Simulation summary

HSE06 predicts that ZrNi2Sb (P63/mmc) has an enthalpy of formation of -0.7 eV atom⁻¹.
LDA predicts that double perovskite Ba$_{2}$ScNbO$_{6}$ (remark: doubtful: it includes the strain energy of another functional's geometry) has an enthalpy of formation of -3.5 eV atom⁻¹.